DFT results

Task: estimate the PET-MAD-S 1.6+D3(BJ) (machine-learned potential) result for a 2D form of AsP5 in Cm (3 layers).
Answer: energy of cleavage 0.44 J m⁻²

Q: What does HISS give for TaCo3 in I4/mmm?
A: The N(E) within ~0.2 eV of E_F is 0.316 states/eV per atom, the spin polarisation of the electronic states near the Fermi level is -0.73 % and the largest single-site spin moment (m_max) is 1.843 μ_B.

Task: estimate the PBEsol result for a neutral Al antisite on the vanadium site (site 2 of 2) in ordered V2In0.5Al0.5C in P-6m2 (32-atom cell).
Answer: N(E) within ~0.4 eV of E_F 0.559 states/eV per atom

Q: What does PET-MAD-S 1.6 (machine-learned potential) give for Ra2BiSb3O12 in C2?
A: The transverse sound velocity v_t of the polycrystalline aggregate is 2.498 km s⁻¹ and the Debye temperature from elastic wave velocities is 323.8 K.

Q: What does HSE06 give for the (110) surface of Ti2WNi in P4/mmm (8.8 Å film) (remark: doubtful: it includes the strain energy of another functional's geometry)?
A: The surface energy is 2.51 J m⁻².

Task: estimate the optB88-vdW result for Pd3NiSe6 in R3.
Answer: N(E) within ~0.4 eV of E_F 0.545 states/eV per atom

Q: What does r2SCAN give for Ta at the Nb position in Nb2V3Rh in P6_3/mmc (1 in 12)?
A: The N(E) within ~0.4 eV of E_F is 0.981 states/eV per atom.

Q: What does HISS give for the (110) surface of K2MnHgCl6 in P-1 (3.6 Å film) (remark: not the ground state; doubtful: it includes the strain energy of another functional's geometry)?
A: The surface energy is 0.13 J m⁻².